Simulation summary

ZrBeSi2 (No. 129) by PBE => net magnetization 0.00 μB per atom
NaTaH6 (P4/nbm) by PBE => net magnetization 0.00 μB per atom
Ba2Zr5O9 (No. 123) by r2SCAN => net magnetization 0.00 μB per atom
SrSiB2O6 (No. 1) by r2SCAN => net magnetization 0.00 μB per atom